DFT results

With r²SCAN, we obtain for the (011) surface of Pt2PdSi in Pnma a surface energy of 1.48 J/m².
With r²SCAN, we obtain for the (010) surface of In5Pb in Cmmm a surface energy of 0.36 J/m².
With r²SCAN, we obtain for the (310) face of Ca3Os4Ge4 in I-43m (remark: perhaps lowered by a distortion) a surface energy of 1.58 J/m².
With r²SCAN, we obtain for the (10-13) face of Ti2Mn3Si in P6_3/mmc a surface energy of 2.29 J/m².
Calculations on the (210) surface of ScW7Mo24 in Fm-3m with r²SCAN yield a surface energy of 3.39 J/m².
Calculations on the (0001) face of SbAs in R3m with r2SCAN+D4 yield a surface energy of 0.28 J/m².
Calculations on the (110) face of TaSi2 in I4/mmm with r²SCAN yield a surface energy of 2.26 J/m².
With r2SCAN+rVV10, we obtain for the (010) face of Pb23SnO24 in Amm2 a surface energy of 0.67 J/m².
Calculations on the (103) face of SbPO2F6 in P-1 with r2SCAN+rVV10 yield a surface energy of 0.13 J/m².
With r2SCAN+rVV10, we obtain for the (21-30) face of hexagonal antiperovskite Ba3SbN (remark: perhaps lowered by a distortion) a surface energy of 0.67 J/m².
With r²SCAN, we obtain for the (11-1) face of Ga7MoSi8O28 in P1 a surface energy of 1.09 J/m².
With r2SCAN+rVV10, we obtain for the (3-1-21) face of In6SnBr8 in R-3 a surface energy of 0.20 J/m².
With r²SCAN, we obtain for the (10-2) surface of Li2ZnSnS4 in Pc a surface energy of 0.52 J/m².
With r²SCAN, we obtain for the (110) face of Ti5Cu3 in P4/mmm a surface energy of 1.94 J/m².
Calculations on the (110) surface of Fe4CoSi in P4/mmm with r²SCAN yield a surface energy of 2.20 J/m².
Calculations on the (221) face of Ti6AlSb in Pm-3 with PBEsol yield a surface energy of 1.94 J/m².